Computed values

[TM] CuMoNbTi (space group F-43m, no. 216), +0.5% biaxial strain in the (001) plane: density of states within about 0.2 eV of the Fermi energy = 1.000 states/eV per atom, mean carrier speed at the Fermi energy = 3.321 10⁵ m/s